{"formula": "BaZnTiF7", "sg": "P21/c", "xc": "r²SCAN+U shifted to the HSE06 gap", "direct absorption onset at α = 1 μm⁻¹ [eV]": 6.64, "calculated optical absorption onset relative to E_g [eV]": 3.22, "direct absorption onset at α = 10 μm⁻¹ [eV]": 7.98, "α at 589 nm (direct transitions only) [per μm]": 0.00, "ideal solar cell efficiency for a 0.5 μm thick absorber with direct absorption only [%]": 0.3}
{"formula": "NaAlAsH", "sg": "P63mc", "xc": "r²SCAN shifted to the HSE06 gap", "n_o(589 nm)": 2.73, "refractive index n_c at 589 nm": 2.35}
{"formula": "HgC12N6H8Cl2", "sg": "P-1", "xc": "r²SCAN+rVV10", "conduction-band density-of-states effective mass [m0]": 5.3, "CB effective density of states at 300 K [per cm³]": 3e+20, "ΔE to next CB [eV]": 0.40, "effective mass (holes) [m0]": 2.1, "density of states effective mass of holes [m0]": 3.9, "effective density of states at the valence band edge at 300 K [per cm³]": 1.9e+20}
{"formula": "Ba2CrTaO6", "sg": "P63/mmc", "xc": "HSE06 hybrid DFT", "calculated minimum vertical gap between the valence and conduction bands [eV]": 3.92, "calculated band gap with SOC [eV]": 3.80}
{"formula": "LaAs2", "sg": "P21/c", "xc": "r²SCAN+rVV10", "d_NN(As–As) [Å]": 2.46, "nearest-neighbour La–As distance [Å]": 3.06}
{"formula": "YAg2Ga2", "sg": "I4/mmm", "xc": "r2SCAN meta-GGA", "worst-axis ρ_0λ [×10⁻¹⁶ Ω m²]": 13.5}
{"formula": "RhCuIn2", "sg": "P4/mmm", "xc": "r2SCAN meta-GGA", "n(In 5p) per atom summed over filled states": 2.2, "normalized first moment of the occupied In 5p projected density of states about E_F [eV]": -4.12}
{"formula": "SrGdCuSe3", "sg": "Pnma", "xc": "r²SCAN+rVV10", "maximum sphere-projected spin moment [μ_B]": 6.98, "energy of the lowest competing magnetic order relative to the lowest altermagnetic order [meV per magnetic atom]": 0.0}
{"formula": "MgAuZn", "sg": "Cmcm", "xc": "r2SCAN meta-GGA", "shear modulus G [GPa]": 33.3, "elastic modulus (E) [GPa]": 88.4, "ν": 0.33, "density ρ [g/cm^3]": 9.06, "incompressibility K [GPa]": 78.7, "universal anisotropy index A^U": 0.89}
{"formula": "Mn2WAl", "sg": "P4/mmm", "xc": "r2SCAN meta-GGA", "magnitude of the Al quadrupole coupling constant [MHz]": 4.37, "highest Al NQR frequency [MHz]": 1.31}
{"formula": "ZnGe2VO6", "sg": "P21/c", "xc": "r²SCAN+U", "CBM effective mass [m0]": 0.43}
{"formula": "Rb5SiAs3", "sg": "Pnma", "xc": "r²SCAN+rVV10", "mean atoms-in-molecules (AIM) basin volume for Rb [Å³]": 29.4, "mean atoms-in-molecules (AIM) basin volume for Si [Å³]": 17.8, "mean atoms-in-molecules (AIM) basin volume for As [Å³]": 46.4}
{"formula": "YGeSe", "sg": "P4/nmm", "xc": "r2SCAN meta-GGA", "formation energy [eV per atom]": -1.4}
{"formula": "Cu3MgTe4", "sg": "P-43m", "xc": "r2SCAN meta-GGA", "wavelength of the dip in reflectivity [nm]": 510, "R_min at the reflectivity dip [%]": 5}
{"formula": "K2ThF6", "sg": "P-62m", "xc": "r2SCAN meta-GGA", "mean atoms-in-molecules (AIM) basin volume for K [Å³]": 18.5, "mean atoms-in-molecules (AIM) basin volume for Th [Å³]": 16.6, "mean atoms-in-molecules (AIM) basin volume for F [Å³]": 14.8}
{"formula": "ordered Cs0.75K0.25S", "sg": "Immm", "xc": "r²SCAN+rVV10", "V_zz at the K nucleus [×10²¹ V/m²]": 5.41, "(V_xx − V_yy)/V_zz at the K site": 0.19, "magnitude of the K quadrupole coupling constant [MHz]": 7.88, "highest K NQR frequency [MHz]": 3.97, "V_zz at the S nucleus [×10²¹ V/m²]": 27.6, "(V_xx − V_yy)/V_zz at the S site": 0.01}